First-principles data

KCdSbCl6 in #149 was studied in HISS+SOC, where its calculated bandgap equals 4.4 eV. Within HSE06 hybrid DFT, TlHfS2Cl in #11 (uniaxial [010] strain of +3%, laterally clamped) is found to have a calculated lowest direct bandgap of 2.289 eV. Zr2TiSSe5 in #8 (at a pressure of 1 GPa) was studied in HSE06+D3(BJ), where its calculated lowest direct bandgap equals 0.656 eV. RuTaCN in #38 was studied in HISS, where its calculated bandgap equals 0.0 eV.